Calculated properties

optB88-vdW//rev-vdW-DF2 predicts that the reaction AlClI* → AlI* + Cl* on Al/Ni-terminated NiAl(110) (remark: this method puts whole depositions too far uphill) has a reaction energy with each species adsorbed separately of 0.48 eV.
r2SCAN+rVV10 gives the reaction HBpin → B(pin)* + H* (HBpin = pinacolborane) on pristine Mo(110) (surface cell area 1.12 nm²) (remark: not checked against measurements) an energy of the adsorbed products relative to the separated reactants of -2.34 eV.
optB88-vdW//r2SCAN+rVV10 gives the reaction O-H* + SiMe2(NMe2)2 → O-SiMe2(NMe2)* + HNMe2 (SiMe2(NMe2)2 = bis(dimethylamino)dimethylsilane) on amorphous Al2O3 with 7.2 OH per nm² (1.11 nm² cell) (remark: not checked against measurements; one patch of a glass that a learned potential made; the slab has a lower form) a reaction energy including product desorption, relative to the separated reactants of -1.09 eV.
rev-vdW-DF2 on r2SCAN+rVV10 geometries predicts that the reaction Y-O + H2O → Y-OH + H-O of one molecule with one Y-O bond in Y₂Si₂O₇ (amorphous) (for a single typical 2.19 Å bond, target Y 7-fold coordinated by O, leaving O attached to 1 Si and 2 Y at 108° and 141° to the bond) (remark: the same calculation in r2SCAN+rVV10 missed its lab check on reaction energies; a learned potential made the glass; other bonds change too; the search is unsure in glasses with a metal; the attacked bond doesn't fully break) has a net reaction energy E_rxn (reference: molecule in vacuum and empty glass matrix, negative values favorable) of 0.43 eV.
RPBE//rev-vdW-DF2 predicts that cyclo[CH₂CH₂CHCHCH]* → CpH* + H* on Si-terminated NbSi₂(101̄2) (remark: not checked against measurements) has a reaction energy with each species adsorbed separately of 0.24 eV.
r2SCAN+rVV10//rev-vdW-DF2 predicts that Ir(CH₂CHCH₂)₃* + O* → Ir(CH₂CHCH₂)₂(CH₂CHCH)* + OH* on Ir(111) (remark: this method puts whole depositions too far uphill) has a reaction energy with each species adsorbed separately of -2.82 eV.
r2SCAN+rVV10//rev-vdW-DF2 gives the loss of one O atom from adsorbed COOH to the Ru(0001) surface, leaving COH* and O* (remark: not checked against measurements) a reaction energy with each species adsorbed separately of -0.88 eV.
ωB97M-V//r2SCAN+rVV10 predicts that the reaction Cl* + H* → HCl(g) (recombinative desorption) at the two atoms of one dimer (Si-Cl and Ge-H) on otherwise Cl-terminated Si(001)-(2×1) (2.36 nm² supercell) (remark: not checked against measurements) has a reaction energy with products at infinite separation of 2.74 eV, a pre-desorption reaction energy (to adsorbed products) of 2.09 eV and an energy of desorption of the gaseous product of 0.65 eV.
optB88-vdW//rev-vdW-DF2 predicts that *MoO(NH)(OH) → *MoO(NH) + *OH on β-Mo₂N(001) (Mo/N-terminated) (remark: this method puts whole depositions too far uphill) has a reaction energy with each species adsorbed separately of -0.02 eV.
r2SCAN+rVV10 predicts that the reaction O-H* + AlMe2(OiPr) → O-AlMe2* + iPrOH (AlMe2(OiPr) = isopropoxodimethylaluminium) at a full inhibitor layer of bis(dimethylamino)dimethylsilane (bound by SiMe2(NMe2)2 + H* → SiC4H12N* + C2H7N; 2.1 per nm²) on amorphous SiO₂ film surface with an areal OH density of 4.1/nm² (surface cell area 1.45 nm²) (remark: not checked against measurements; one patch of a glass that a learned potential made; the slab has a lower form) has an energy of the adsorbed products relative to the separated reactants of -1.33 eV and a reaction energy including product desorption, relative to the separated reactants of -0.32 eV.
optB88-vdW//r2SCAN+rVV10 gives the reaction N-H* + Ru(dmpd)2 → N-Ru(dmpd)* + Hdmpd (Ru(dmpd)2 = bis(2,4-dimethylpentadienyl)ruthenium) on amorphous Si₃N₄ with 4.3 NH₂ and 4.3 NH per 100 Å² of surface (surface cell area 1.16 nm²) (remark: not checked against measurements; its edge-sharing tetrahedra may be unusually reactive; one patch of a glass that a learned potential made; the slab has a lower form) an energy of the adsorbed products relative to the separated reactants of -0.46 eV, a reaction energy including product desorption, relative to the separated reactants of 1.06 eV, a reaction energy from the separated reactants to the separated products, with the surface annealed of 0.92 eV and an energy required to desorb the gaseous product of 1.52 eV.
rev-vdW-DF2//r2SCAN+rVV10 gives the reaction MoO2Cl* + H2 → MoHO2* + HCl on TiN(111), with a full layer of O in the places of the next N, and H on one O in three, carrying the product of O-H* + MoO2Cl2 → O-MoO2Cl* + HCl (surface cell area 0.93 nm²) (remark: not checked against measurements) a reaction energy including product desorption, relative to the separated reactants of 1.38 eV.